compound	symmetry	functional	remark	static dielectric constant	measured
BCT-ZnO	-	GGA-PBEsol	doubtful	10.1	ZnO (P63mc): static permittivity 9.26
WMoSe2Te2	P3m1	PBE+D3(BJ)	doubtful	16.7	-